First-principles data

We ran DFT (r2SCAN) on a Li substitutional on Cu in CuAl$_{7}$ [P4/mmm] (1 of 4 replaced) and found that its substitution energy E$_{sub}$ is 0.00 eV. When a Ni substitutional on W in 2H-WSe$_{2}$ [P6$_{3}$/mmc] (1 of 18 replaced) is calculated with DFT-LDA (remark: doubtful: it includes the strain energy of another functional's geometry), the substitution energy E$_{sub}$ is 3.82 eV. When an Au substitutional on Ni in Ca$_{3}$PtPd$_{2}$Ni$_{6}$ [C2/m] (1 of 18 replaced) is calculated with hybrid DFT (HSE06) (remark: doubtful: it includes the strain energy of another functional's geometry), the substitution energy E$_{sub}$ is -0.66 eV. We ran HSE06+D3(BJ) on a Cl substitutional on S (site 1 of 4) in W$_{3}$SnS$_{4}$Se$_{4}$ [Pm] (1 of 8 replaced) and found that its substitution energy E$_{sub}$ is 1.15 eV. When a Sn substitutional on Al (8-fold site) in LaPt$_{4}$Al$_{3}$ [R-3m] (1 of 21 replaced) is calculated with DFT (r2SCAN), the substitution energy E$_{sub}$ is 2.46 eV. We ran SOGGA on P substituting for Te (5-fold site) in Sc4Te4Se [C2/m] (1 in 12) (remark: doubtful: it includes the strain energy of another functional's geometry) and found that its substitution energy E$_{sub}$ is -0.10 eV. We ran DFT (PBEsol) on a K substitutional on Ba in Ba$_{2}$Pt$_{8}$As [Cm] (1 of 6 replaced) and found that its substitution energy E$_{sub}$ is 2.45 eV. We ran hybrid DFT (HSE06) on Mo substituting for Al (site 1 of 3) in TiAl2 [Cmmm] (1 in 24) (remark: doubtful: it includes the strain energy of another functional's geometry) and found that its substitution energy E$_{sub}$ is 0.61 eV. We ran DFT (r2SCAN) on a La substitutional on Nb in cubic perovskite BaNbO$_{3}$ [Pm-3m] (1 of 7 replaced) and found that its substitution energy E$_{sub}$ is -0.68 eV. When a Cd substitutional on Ga (next to 6 Ga and 6 Ti) in Ti$_{3}$TaGa$_{2}$N$_{2}$ [P3m1] (1 of 8 replaced) is calculated with MACE-MPA-0 (machine-learned potential), the substitution energy E$_{sub}$ is 1.17 eV. When Si substituting for O in rock-salt CaO [Fm-3m] (1 in 16) is calculated with DFT-LDA (remark: doubtful: it includes the strain energy of another functional's geometry), the substitution energy E$_{sub}$ is 11.53 eV. When a Se substitutional on S (site 1 of 2) in In$_{3}$Ga$_{3}$S$_{2}$Te$_{4}$ [Cm] (1 of 6 replaced) is calculated with DFT-LDA (remark: doubtful: it includes the strain energy of another functional's geometry), the substitution energy E$_{sub}$ is 0.18 eV. We ran GAM on As substituting for Ge (next to 3 Ge and 1 Sn) in Sn5Ge3Si4 [P3m1] (1 in 9) (remark: doubtful) and found that its substitution energy E$_{sub}$ is 0.30 eV. When Y substituting for Sc in 2H-ScCuO2 [P63/mmc] (1 in 8) is calculated with DFT (PBEsol), the substitution energy E$_{sub}$ is 0.33 eV. We ran DFT (PBEsol) on a Sn substitutional on In in Sc$_{2}$InSe [R-3m] (1 of 7 replaced) and found that its substitution energy E$_{sub}$ is -0.52 eV. When an As substitutional on Ge in GeSi$_{7}$ [P2/c] (1 of 4 replaced) is calculated with DFT (r2SCAN), the substitution energy E$_{sub}$ is 0.47 eV. We ran SG4 on Ga substituting for B in NbPtB [Cmcm] (1 in 10) (remark: doubtful: it includes the strain energy of another functional's geometry) and found that its substitution energy E$_{sub}$ is 2.46 eV. When a Ge substitutional on Ga in Mg$_{4}$In$_{5}$Ga [P4/mmm] (1 of 4 replaced) is calculated with DFT (PBEsol) (remark: doubtful), the substitution energy E$_{sub}$ is 0.17 eV. When a Cu substitutional on Al in Fe$_{2}$Al$_{3}$Si [Fd-3m] (1 of 12 replaced) is calculated with hybrid DFT (HSE06), the substitution energy E$_{sub}$ is 0.74 eV. We ran DFT-LDA on Sb substituting for W (site 2 of 2) in W2MoVSe8 [Pmm2] (1 in 4) (remark: doubtful: it includes the strain energy of another functional's geometry) and found that its substitution energy E$_{sub}$ is 4.53 eV. We ran DFT (r2SCAN) on an Ir substitutional on Bi in Bi$_{2}$Si$_{3}$O$_{9}$ [P6$_{3}$/m] (1 of 4 replaced) and found that its substitution energy E$_{sub}$ is 4.55 eV. When a Ni substitutional on Fe in FeAl$_{3}$Si$_{2}$ [Pbcn] (1 of 4 replaced) is calculated with MS-B86bl (remark: doubtful), the substitution energy E$_{sub}$ is 0.16 eV. When Sr substituting for La in BaLaO [P4/nmm] (1 in 8) is calculated with hybrid DFT (HSE06), the substitution energy E$_{sub}$ is 0.02 eV. When a Sb substitutional on S (next to 1 Hf and 2 Zr) in HfZr$_{3}$S$_{4}$Se$_{4}$ [P3] (1 of 12 replaced) is calculated with rMS-RPBEl (remark: doubtful: it includes the strain energy of another functional's geometry), the substitution energy E$_{sub}$ is 3.10 eV. When a Pb substitutional on Zr in Zr$_{3}$O [R-3c] (1 of 24 replaced) is calculated with PET-OMAD-S (machine-learned potential), the substitution energy E$_{sub}$ is 0.90 eV. We ran N12 on W substituting for Zn in LiNbO3-type ZnTiO3 [R3c] (1 in 8) (remark: doubtful: it includes the strain energy of another functional's geometry) and found that its substitution energy E$_{sub}$ is 1.99 eV. We ran BLYP on a Li substitutional on Cu in Y$_{2}$CuTe [P2$_{1}$/m] (1 of 8 replaced) (remark: doubtful: it includes the strain energy of another functional's geometry) and found that its substitution energy E$_{sub}$ is 0.74 eV. When a Nb substitutional on Zr in ZrMoAl$_{6}$ [P4/mmm] (1 of 4 replaced) is calculated with PET-OMAD-S (machine-learned potential), the substitution energy E$_{sub}$ is 0.24 eV. We ran hybrid DFT (HSE06) on an O substitutional on N (site 2 of 2) in Ga$_{6}$N$_{2}$PAs$_{3}$ [P1] (1 of 4 replaced) and found that its substitution energy E$_{sub}$ is -1.91 eV. We ran r2SCAN+D3(BJ) on a Cl substitutional on Se in CdHg$_{2}$S$_{2}$Se [Cmc2$_{1}$] (1 of 6 replaced) and found that its substitution energy E$_{sub}$ is -0.20 eV. When a H substitutional on O (site 1 of 3) in Mg$_{5}$ZnO$_{6}$ [R32] (1 of 24 replaced) is calculated with hybrid DFT (HSE06) (remark: doubtful: it includes the strain energy of another functional's geometry), the substitution energy E$_{sub}$ is 6.89 eV. We ran DFT-LDA on a Hg substitutional on Au in Pd$_{2}$NiAu [P4/mmm] (1 of 8 replaced) (remark: doubtful: it includes the strain energy of another functional's geometry) and found that its substitution energy E$_{sub}$ is -0.22 eV.